Mo(110) (clean surface), ordered monolayer of the carboxylic acid C13H23F3O2 (R-COOH → RCOO* + ½ H2, R = 12,12,12-trifluorododecyl), areal density 3.58 nm⁻², 1-molecule supercell; rev-vdW-DF2 (remark: a carboxylate has bent over, and binds through its carbon too); N_gauche in the tails 0 per cell; ⟨N_bonds⟩ (molecule–surface) 6 per molecule; average distance from the adsorbate's O to the surface Mo atoms it is bonded to 2.17 angstrom; average distance from the adsorbate's C to the surface Mo atoms it is bonded to 2.40 angstrom
gaseous Si(NSi2H6)⁺, singlet, cation of: (disilylamido)silicon; ωB97X-D3(BJ); Hirshfeld charge of the silicon centre 0.71 e; Hirshfeld charge on the disilylamido ligand 0.29 e
monoclinic HfO₂ (P21/c) alloyed with Ti at 6.25% of the metal sites, ε_xx = ε_yy = +3% referred to the polar phase's (111) plane, this phase's own lowest-energy orientation, one SQS realization, Hf₃₀Ti₂O₆₄; DFT-PBEsol (remark: not checked against measurements); shortest axis of the pseudocubic unit cell 4.935 angstrom; intermediate pseudocubic lattice parameter 5.113 angstrom; longest pseudocubic lattice constant 5.303 angstrom
3C-CSi, arsenic interstitial (Asᵢ), in the most stable geometry along its diffusion pathway; DFT-HSE06 (remark: a rival form or path lies close; not checked against measurements); P_min (q = +1, E_F at VBM), lowest principal value of the elastic dipole tensor P_ij (P > 0 for expansion) 32.8 eV; intermediate principal double-force moment of the defect (elastic dipole, positive = expansive), charge +1, Fermi level at the top of the valence band 35.8 eV; elastic dipole tensor, max. principal value (q = +1, E_F at VBM, > 0 for expansion) 51.0 eV
CF₄ adsorbed on hydroxylated α-cristobalite SiO₂(101) with 4.9 single Si–OH groups per nm², intact molecule, surface coverage 0.61 nm^-2; rev-vdW-DF2//r²SCAN+rVV10 (remark: the same calculation in r2SCAN+rVV10 missed its lab check); adsorption energy E_ads (negative = exothermic) -0.17 eV
the reaction W((CH3)3CN)* → W* + (CH3)3CN* on Si-terminated tetragonal WSi2(112); RPBE//rev-vdW-DF2 (remark: no saddle was found on the path); activation energy along the proposed path, from the adsorbed reactant 2.06 eV
isolated Os⁰–Au⁰ atom pair, lowest electronic state found, unrestricted calculation; scalar-relativistic Hartree-Fock (remark: unlike r2SCAN's); N_α − N_β at R = 0.6 Å 3; N_α − N_β at R = 1.3 Å 3; N_α − N_β at R = 1.4 Å 3; N_α − N_β at R = 1.8 Å 5
InGaZnO₄ quenched into the amorphous state at 270 K ps⁻¹, H atom (neighbours Ga at 1.62 Å (which has 3 O), In at 2.14 Å (4 O); nearest O at 2.78 and 2.81 Å) at an O vacancy holding one H (charge 0; as H on metal; the missing O was bonded to 2 In and 1 Ga; nearest metals Ga at 1.7 Å, In at 2.3 Å, In at 3.3 Å, Ga at 3.5 Å and Zn at 3.7 Å); HSE06 on r²SCAN geometries (remark: not checked against measurements; a learned potential made the glass; this form is never the stable one in HSE06); isotropic ¹H HFCC 11 MHz; smallest-magnitude principal value of the ¹H hyperfine tensor 8.4 MHz; ¹H hyperfine interaction along the principal axis of second-strongest coupling 8.7 MHz; ¹H hyperfine coupling tensor principal component (largest in magnitude) 16.0 MHz